Simulation summary

Hf3TaAl2C2 (hafnium tantalum aluminum carbide) in P3m1 / v2-sregTM / calculated band gap: 0.0 eV
Ca2Pt6Si (calcium platinum silicide) in C2/m / HSE06 / calculated band gap: 0.0 eV
Sr3RuFe2Se9 (strontium ruthenium iron selenide) in P-3m1 / r²SCAN / net magnetic moment μ: 0.8 μB/atom
In5AlP4Sb2 in P3m1 / SevenNet-l3i5 (machine-learned potential) / softest optical mode frequency at q = 0 (negative if unstable): 21.21 cm⁻¹